Simulation summary

## SnSe, sheet
r²SCAN results
remark: doubtful: it relaxed to a cell whose proportions differ from the given one's by over 8%
valence band maximum below the vacuum level: 4.7 eV

## CdF$_{2}$, 2D sheet, +3.2% uniaxial strain along the shortest lattice vector
RPBE results
valence band maximum below the vacuum level: 8.5 eV

## GaInSe$_{2}$, 2D sheet, +1.6% uniaxial strain along the shortest lattice vector
HSE03 results
remark: doubtful
valence band maximum below the vacuum level: 6.2 eV

## Bi$_{2}$GeTe$_{4}$, 2D sheet
HSE06@PBE results
valence band maximum below the vacuum level: 5.3 eV

## BrNZr, 2D sheet
HSE06@PBE results
valence band maximum below the vacuum level: 6.9 eV

## SnSSe, sheet, -2.4% uniaxial strain along a shortest lattice vector
GGA-PBEsol results
remark: doubtful
valence band maximum below the vacuum level: 6.1 eV

## IIn, 2D sheet
GGA-PBE results
valence band maximum below the vacuum level: 4.9 eV

## S$_{2}$Se$_{2}$SnZr, 2D sheet
HSE results
remark: doubtful
valence band maximum below the vacuum level: 6.7 eV

## Bi2Te3, sheet, -0.5% biaxial strain in its plane
MS2 results
valence band maximum below the vacuum level: 5.4 eV

## O$_{2}$Pt, 2D sheet, in-plane ε$_{xx}$ = ε$_{yy}$ = +1.6%
GGA-PBEsol results
valence band maximum below the vacuum level: 6.9 eV

## Ga$_{5}$InTe$_{6}$, 2D sheet, in-plane ε$_{xx}$ = ε$_{yy}$ = -1.2%
GGA-PBEsol results
valence band maximum below the vacuum level: 4.9 eV

## BrCu, 2D sheet
LDA results
valence band maximum below the vacuum level: 5.4 eV

## S$_{4}$SnTi, 2D sheet, in-plane ε$_{xx}$ = ε$_{yy}$ = +2.4%
r²SCAN results
valence band maximum below the vacuum level: 6.9 eV

## Cu2WS4, sheet, +4% biaxial strain in its plane
r²SCAN results
valence band maximum below the vacuum level: 5.9 eV

## Mo2SSe3, sheet, +2% uniaxial strain along a shortest lattice vector
HSE results
remark: doubtful
valence band maximum below the vacuum level: 5.8 eV

## CdH$_{2}$O$_{2}$, 2D sheet
GGA-PBE results
remark: doubtful
valence band maximum below the vacuum level: 4.5 eV

## Cr2IBr5, sheet, +1% biaxial strain in its plane
GGA-PBE results
remark: doubtful
valence band maximum below the vacuum level: 6.0 eV

## Te$_{2}$W, 2D sheet, -1.6% in-plane uniaxial strain perpendicular to the shortest lattice vector
RPBE results
valence band maximum below the vacuum level: 4.5 eV

## Ga$_{3}$S$_{2}$Te, 2D sheet
GGA-PBE results
valence band maximum below the vacuum level: 5.7 eV

## Br$_{6}$SnZn, 2D sheet
r²SCAN results
valence band maximum below the vacuum level: 7.5 eV

## S$_{3}$SeTi$_{2}$, 2D sheet, using the Hf$_{2}$S$_{3}$Se cell parameters
HSE results
remark: doubtful: the cells may differ in a second way, such as a distortion that only some of them made, so their differences needn't come from the stated change
valence band maximum below the vacuum level: 6.7 eV

## SSn, 2D sheet, using the SnSe cell parameters
GGA-PBE results
valence band maximum below the vacuum level: 5.0 eV

## Hf$_{2}$S$_{2}$SeTe, 2D sheet
HSE results
remark: doubtful: the step to a band edge, which was taken from another method's bands, may not hold here
valence band maximum below the vacuum level: 5.3 eV

## S3Br, sheet
GGA-PBEsol results
valence band maximum below the vacuum level: 5.3 eV